compound, case, functional, remark, transition level below conduction band (0/-1) [eV], transition level below conduction band (-1/-2) [eV], transition level above valence band (0/-1) [eV], transition level above valence band (-1/-2) [eV]
interstitial O in amorphous InGaZnO4, "at a site where it rests at charge 0 as a peroxide ion, with O bonded to Ga at 1.86 Å, and O bonded to Zn at 2.01 Å, In at 2.15 Å", HISS, "a learned potential made the glass; not checked against measurements, and a related check on crystals missed; a single hole may be bound too weakly; one site in one model", 0.82, 1.78, 2.63, 1.67